Computed values

Ba2YTaO6 [C2/m]
functional: PBEsol
remark: doubtful
effective mass of electrons: 0.65 m0

LaTlSe2 [P63/mmc]
functional: MN15-L
effective mass of electrons: 0.61 m0

Ga2GeSe [I-42d]
functional: r2SCAN
effective mass of electrons: 0.05 m0

Sr3AsCl3 [Pm-3m]
functional: LDA
effective mass of electrons: 0.37 m0

Ba4SbSe2Br [I4/mmm]
functional: r2SCAN
remark: doubtful
effective mass of electrons: 0.38 m0

Ba4Tl3InBi4 [Cm]
functional: PBEsol
remark: doubtful
effective mass of electrons: 0.24 m0

MgCdCa2O4 [R3m]
functional: PBEsol
effective mass of electrons: 0.34 m0

CsScO2 [P4/nmm]
functional: PBEsol
effective mass of electrons: 0.99 m0

PbGeTeO6 [P312]
functional: LDA
effective mass of electrons: 0.40 m0

Ag2Al2SSe3 [C2]
functional: r2SCAN
effective mass of electrons: 0.18 m0

MgPbCdZnTe4 [P2/m]
functional: TASK
remark: doubtful
effective mass of electrons: 0.18 m0

ordered BeSe0.4Te0.6 [I-4m2]
functional: PBEsol
effective mass of electrons: 0.40 m0

La7YSe12 [C2]
functional: PBEsol
effective mass of electrons: 0.58 m0

Ga2AlPAs2 [Cm]
functional: SOGGA11
remark: doubtful
effective mass of electrons: 0.29 m0

Cs4RbCuO2S [P4/mmm]
functional: mBEEF
effective mass of electrons: 0.67 m0

Rb3RhH6 [Fm-3m]
functional: PBEsol
effective mass of electrons: 0.53 m0

MgCdZn2O4 [Cmmm]
functional: vdW-DF2
effective mass of electrons: 0.16 m0

Al4NP3 [R3m]
functional: HSE06
effective mass of electrons: 0.23 m0

Ba2BN2Cl [R-3m]
functional: LDA
effective mass of electrons: 0.42 m0

La3YO8 [Cm]
functional: AM05
effective mass of electrons: 0.74 m0

AlGaS2Te [Cc]
functional: HSE06
effective mass of electrons: 0.41 m0

In3AlAs2SbP [Cm]
functional: mBEEF
effective mass of electrons: 0.05 m0

Rb2AuInBr4 [P2/m]
functional: PBEsol
effective mass of electrons: 1.21 m0

BeMg2CdTe4 [Cm]
functional: r2SCAN
effective mass of electrons: 0.18 m0

LiBaSrO6I [R3]
functional: PBEsol
effective mass of electrons: 0.61 m0

HfTiSi4C6 [Cm]
functional: HSE06
effective mass of electrons: 0.35 m0

Mg2Si2GeO8 [C2]
functional: r2SCAN+D3(BJ)-ATM
effective mass of electrons: 0.44 m0

FrNa2TaO4 [I-42m]
functional: LDA
effective mass of electrons: 0.47 m0

HfSi2GeO8 [Cmm2]
functional: PBEsol
effective mass of electrons: 0.43 m0

MgSiO3 [C2/m]
functional: vdW-DF3-opt1
effective mass of electrons: 0.43 m0

NaLi2InP2 [P-3m1]
functional: PBEsol
effective mass of electrons: 0.38 m0

Sr4MgO5 [I4/mmm]
functional: PBEsol+D3(BJ)
effective mass of electrons: 0.55 m0